First-principles data

diffusion of In along the (10-12)[1-210] symmetric tilt GB in hcp Ru was studied in r2SCAN (remark: this method missed its lab check), where its In–V pair migration energy along [1-210] (Ru sites) equals 2.68 eV and its In–V pair migration energy along [10-1-1] (Ru sites) equals 3.33 eV.